DFT results

cubic Al8 As7 Sb1 [F-43m], silicon at the aluminum position, ordered-alloy host, Wyckoff position 16e, coordinated by 3 As and 1 Sb (mean bond length 2.49 Å) by DD-RSH-CAM → distance from the Si atom to its nearest neighbour, As (charge +1) 2.39 Å, displacement of the Si atom from the lattice site (charge +1) 0.02 Å